Simulation summary

YTi2Co3 (P4/mmm); r²SCAN; ρλ figure of merit along the worst transport axis: 40.6 ×10⁻¹⁶ Ω m²; degree of spin polarization of the current: 51 %
Sc6NiSb2 (P-62m); r²SCAN; orbital-resolved DOS at EF for Sc 3d (eV⁻¹ per Sc atom): 0.81; orbital-resolved DOS at EF for Ni 3d (eV⁻¹ per Ni atom): 0.26; orbital-resolved DOS at EF for Sb 5s (eV⁻¹ per Sb atom): 0.009; orbital-resolved DOS at EF for Sb 5p (eV⁻¹ per Sb atom): 0.059
GdSbO2Br2 (P4mm); r²SCAN+rVV10; net magnetization: 0.00 Bohr magnetons per atom
LaScAl2 (P4/mmm); r²SCAN; Vzz(La): -8.81 ×10²¹ V/m²; La-site field-gradient asymmetry parameter: 0.00; magnitude of the La quadrupole coupling constant: 43.9 MHz; highest La NQR frequency: 9.41 MHz; Vzz(Sc): 1.36 ×10²¹ V/m²; Sc-site field-gradient asymmetry parameter: 0.00
Cu2FeCrO4 (P-3m1); r²SCAN+U; bulk modulus: 169 GPa
FeRuPtAl (F-43m); r²SCAN; per-atom electron population of the occupied Al(3p) states: 2.4; mean energy of the filled aluminum 3p states measured from the Fermi level: -4.68 eV
CsMgCrCl6 (P312); r²SCAN+U+rVV10; mean Cs Bader volume: 38.4 Å³; mean Mg Bader volume: 5.4 Å³; mean Cr Bader volume: 9.1 Å³; mean Cl Bader volume: 30.8 Å³
MgRhIn2 (Cmcm); r²SCAN; Vzz(Mg): -2.13 ×10²¹ V/m²; Mg-site field-gradient asymmetry parameter: 0.92; magnitude of the Mg quadrupole coupling constant: 10.2 MHz; highest Mg NQR frequency: 2.74 MHz; Vzz(Rh): 2.37 ×10²¹ V/m²; Rh-site field-gradient asymmetry parameter: 0.66